Calculated properties

compound & theory & length of the breaking Ru-F bond in the transition state [Å] & d$_{TS}$(Al-F), forming bond [Å] & absolute value of the transition-state imaginary frequency, frozen slab [cm⁻¹] & net atomic Bader charges summed over the adsorbate in the transition state [e] & ZPE correction to the forward barrier [eV] \\
\hline
surface reaction Al(CH3)2* + RuF5* ⟶ Al(CH3)2F* + RuF4* on the Al/Ru-terminated RuAl(110) slab & rev-vdW-DF2 & 2.18 & 3.40 & 105 & -1.36 & 0.01 \\